ZrTiTe3 (P2_1/m, No. 11); GGA-PBEsol; elastic Debye temperature: 245.1 K
Mn3Si4 (I4/mmm, No. 139); MACE-MPA-0 (machine-learned potential); volume: 11.0 Å³ per atom
(110) Sc4NiCu3 surface (P4/mmm, No. 123), slab thickness = 6.7 Å; HISS; work function: 3.47 eV
(11-20) Pt2AuCu surface (P6_3/mmc, No. 194), slab thickness = 5.5 Å; HSE; density of states within about 0.2 eV of the Fermi level: 0.532 states/eV per atom
Hf3Zr2Se10 (C2/m, No. 12); rVV10 (remark: doubtful); mean electron mass: 0.50 electron masses
KLuO2 (P6_3/mmc, No. 194), Va_Lu (q = 0), simulation box of 32 atoms; GGA-PBEsol; mean outward shift of the defect site's first shell of neighbours: 0.244 Å; largest shift of a host atom: 0.249 Å
(100) SrHfIr2Al surface (I-4m2, No. 119), slab thickness = 17.0 Å; r²SCAN; surface energy: 1.45 J/m²
Cd3PI3 (Pm, No. 6), As_P, sublattice concentration 1/4; DD-PBE0; computed widest gap near the Fermi level: 2.397 eV; computed gap between filled and empty levels: 2.397 eV
NbW2Mo8 (C2/m, No. 12); HSE; computed band gap: 0.00 eV
ScPt2Sn (P6_3/mmc, No. 194); GGA-PBEsol; density of states within about 0.4 eV of the Fermi level: 0.426 states/eV per atom
Ba2ScFeO6 (Fm-3m, No. 225), Va_Sc (q = 0), simulation box of 40 atoms; N12 (remark: not the ground state); net spin moment of the cell: 15 μB; largest spin moment on one atom: 2.090 μB
ZrTi2TaN4 (P2/m); HSEsol; density of states within about 0.4 eV of the Fermi level: 0.312 states/eV per atom
RuIr (Pmma), (001) surface, 4.7 Å film; HLE17; work function: 6.07 eV
(100) BaPt4Al4 surface (I4/m, No. 87), slab thickness = 8.7 Å; HSE; computed band gap: 0.00 eV
NiSbS (P213), Ge substituting for Sb, 1 in 8; DFT-LDA; density of states within about 0.4 eV of the Fermi level: 0.476 states/eV per atom
Ba2La2NiTe2O12 (R-3, No. 148), La_Te (q = 0), simulation box of 38 atoms; r2SCAN+rVV10; net spin moment of the cell: 1 μB; largest spin moment on one atom: 1.688 μB
In4GaAs3Sb2 (R3m, No. 160); GGA-PBEsol; lowest optical phonon at the zone centre (negative if imaginary): 25.92 cm⁻¹
Mg2Sc3Ag (P4/mmm); MACE-MPA-0 (machine-learned potential); shear modulus (Hill average): 29.54 GPa; Young's modulus (Hill average): 75.22 GPa; elastic constant C11: 83.89 GPa; elastic constant C12: 49.77 GPa; elastic constant C13: 44.77 GPa; elastic constant C33: 61.32 GPa
Nb3Se2 (I4/mmm, No. 139), nanosheet, number of layers: 2; rVV10; density of states within about 0.2 eV of the Fermi level: 0.417 states/eV per atom
lithium arsenide (Immm, No. 71); GGA-PBEsol; highest zone-centre vibration of the computed cell: 467.2 cm⁻¹
V4Rh5 (I4/mmm); PET-OMat-S (machine-learned potential) (remark: without LO-TO splitting); top optical phonon: 270 cm⁻¹
InAsF6 (R-3, No. 148); HISS+SOC; computed smallest direct gap: 5.346 eV
(11-20) TlO3Cl surface (R3m, No. 160), slab thickness = 11.9 Å; r²SCAN; surface energy: 0.17 J/m²
HfTiCu (P4/mmm, No. 123); HISS; density of states within about 0.2 eV of the Fermi level: 0.361 states/eV per atom